DFT results

When the recoil ejection of Hf from the surface of reconstructed, initially unterminated m-HfO2(001) with S substituting for O (2.8 per nm²) (kick along the outward normal to the Hf atom, which has 4 Hf-O and 2 Hf-S bonds to the surface and lies 1.16 Å below the highest atom, 1.06 nm² cell at 0 K, one trajectory after a recoil of 16.98 eV, the departing fragment being the kicked atoms with any ligands that hung on them, less any that have broken away) is calculated with r²SCAN molecular dynamics, the rise of the departing fragment (at 13.77 fs) is 0.58 Å, the rise of the departing fragment (at 25.47 fs) is 1.02 Å, the rise of the departing fragment (at 40.96 fs) is 1.56 Å, the rise of the departing fragment (at 58 fs) is 2.09 Å, the rise of the departing fragment (at 72.98 fs) is 2.52 Å and the rise of the departing fragment (at 93.98 fs) is 3.05 Å.

We ran r²SCAN molecular dynamics on the recoil ejection of Ga from the surface of GaN(0001), with three Cl for every four top Ga atoms (kick along the outward normal to the Ga atom, which has 3 Ga-N and 2 Ga-Cl bonds to the surface and lies 2.12 Å below the highest atom, 1.05 nm² cell at 0 K, one trajectory after a recoil of 7.093 eV, the departing fragment being the kicked atoms with any ligands that hung on them, less any that have broken away) (remark: may be off, as the trajectory didn't conserve energy well) and found that its rise of the departing fragment (at 13.47 fs) is 0.58 Å, its rise of the departing fragment (at 25.66 fs) is 1.02 Å, its rise of the departing fragment (at 48.11 fs) is 1.54 Å, its rise of the departing fragment (at 81.8 fs) is 2.02 Å, its rise of the departing fragment (at 123.9 fs) is 2.50 Å and its rise of the departing fragment (at 180.04 fs) is 3.01 Å.

We ran r²SCAN molecular dynamics on the recoil ejection of GaBr from the surface of rearranged amorphous InGaZnO4 with OH, then modified by replacing OH with Br (5.2 per nm²) (kick along the outward normal to the group GaBr as a whole with ligands that it shared with its neighbours, which has 4 Ga-O and 1 Br-In bonds to the surface and whose Ga lies 2.33 Å below the highest atom, 1.16 nm² cell at 0 K, one trajectory after a recoil of 16.91 eV, the departing fragment being the kicked atoms with any ligands that hung on them, less any that have broken away) (remark: a learned potential made the glass) and found that its rise of the departing fragment (at 98.8 fs) is 3.52 Å, its rise of the departing fragment (at 119.8 fs) is 4.02 Å, its rise of the departing fragment (at 143.8 fs) is 4.52 Å, its rise of the departing fragment (at 170.14 fs) is 5.01 Å, its rise of the departing fragment (at 206.33 fs) is 5.51 Å and its rise of the departing fragment (at 258.88 fs) is 6.01 Å.

When the recoil ejection of ZrF from the surface of originally bare monoclinic ZrO2(-111) on which O has been replaced by 2 F at 10.5 per nm² (one trajectory at a recoil energy of 19.78 eV, collective outward-normal kick to ZrF including bridging ligands, 3 Zr-O, 4 Zr-F and 1 F-Zr surface bonds, Zr 4.33 Å below the highest atom, 1.33 nm² cell, 0 K, departing species defined as the kicked atoms and any ligands hanging on them, excluding any that split off) is calculated with r²SCAN molecular dynamics (remark: may be off, as the trajectory didn't conserve energy well), the rise of the departing fragment (at 9.06 fs) is 0.52 Å, the rise of the departing fragment (at 19.05 fs) is 1.04 Å, the rise of the departing fragment (at 30.03 fs) is 1.54 Å, the rise of the departing fragment (at 41.61 fs) is 2.01 Å, the rise of the departing fragment (at 54.76 fs) is 2.51 Å and the rise of the departing fragment (at 68.85 fs) is 3.01 Å.

When the recoil ejection of MoH2 from the surface of clean Mo(110) surface after addition of 28.6 H/nm² (kick along the outward normal to the group MoH2 as a whole, which has 6 Mo-Mo and 5 Mo-H bonds to the surface and whose Mo lies 1.59 Å below the highest atom, 0.84 nm² cell at 0 K, one trajectory after a recoil of 6.639 eV, the departing fragment being the kicked atoms with any ligands that hung on them, less any that have broken away) is calculated with r²SCAN molecular dynamics, the rise of the departing fragment (at 16.19 fs) is 0.57 Å, the rise of the departing fragment (at 31.59 fs) is 1.05 Å, the rise of the departing fragment (at 49.19 fs) is 1.51 Å, the rise of the departing fragment (at 73.39 fs) is 2.02 Å, the rise of the departing fragment (at 104.42 fs) is 2.50 Å and the rise of the departing fragment (at 145.54 fs) is 3.01 Å.